Calculated properties

- TiNbAlC (P-3m1): r2SCAN ρ 5.245 g/cc, ⟨dNN⟩ 2.329 angstrom, lattice parameter a 3.079 angstrom, c-axis lattice parameter 13.86 angstrom, average distance from the Nb site to its 3 nearest neighbors 2.177 angstrom
- Pd11Sc9 (I4/m), at p = 4 GPa: PET-OMat-S (machine-learned potential) volume per atom 17.3 Å³/atom
- Sc3CoCu2 (P4/mmm): PET-OMat-S (machine-learned potential) volume per atom 16.5 Å³/atom
- Al3As6BGa2 (Cm), +1.2% (010) biaxial strain: PBEsol electron effective mass 0.15 m0
- O8S2Sn (C2/m): r2SCAN+rVV10 volume per atom 12.7 Å³/atom
- TiSi2-type Ge2Ti, +1% (010) biaxial strain: HSE06 N(E) within ~0.2 eV of EF 0.281 states/eV per atom, E_strained − E_unstrained 3.443 meV/atom, mean biaxial stress (tension positive) 3.562 GPa
- InNi3Sn2 (Cmcm): PET-OMat-S (machine-learned potential) formation energy per atom -0.19 eV/atom
- Al2Co3Pt3 (Pmmm): r2SCAN magnetic moment per atom 0.65 Bohr magnetons per atom